According to PET-OMat-S (machine-learned potential), a neutral Mg vacancy in MgCNi3 (Pm-3m) (35-atom cell, from the pure elements) has a defect formation energy of 2.1 eV.
At the PBEsol level, a neutral N vacancy (next to 3 Ta and 3 W) in TiTaWN3 (P3m1) (24-atom cell, from the pure elements) shows a defect formation energy of 4.0 eV.